With ωB97X-D3(BJ), we obtain for gaseous TiF3(NMe2) (name: (dimethylamido)trifluorotitanium) a shortest Ti-F distance (center to ligand) of 1.762 Å, a longest Ti-F distance (center to ligand) of 1.775 Å, a Ti-N distance of 1.833 Å, a smallest F-Ti-F angle of 107 degrees, a largest F-Ti-F angle of 113 degrees and a smallest F-Ti-N angle of 107 degrees.

Calculations on gaseous TiF4(OMe2)⁺ (doublet, in loosely held pieces, cation of: (dimethyl ether)tetrafluorotitanium) with ωB97X-D3(BJ) yield a shortest Ti-F distance of 1.726 Å and a Ti-O distance of 4.203 Å.

Calculations on gaseous TiF4(NCMe)⁻ (doublet, in loosely held pieces, anion of: (acetonitrile)tetrafluorotitanium) with ωB97X-D3(BJ) yield a shortest Ti-F distance of 1.855 Å and a Ti-N distance of 6.019 Å.

With ωB97X-D3(BJ), we obtain for gaseous TiF4(SMe2)⁻ (doublet, anion of: (dimethyl sulfide)tetrafluorotitanium) a shortest Ti-F distance (center to ligand) of 1.874 Å, a longest Ti-F distance (center to ligand) of 1.907 Å, a Ti-S distance of 2.783 Å, a smallest F-Ti-F angle of 98 degrees, a largest F-Ti-F angle of 135 degrees and a smallest F-Ti-S angle of 79 degrees.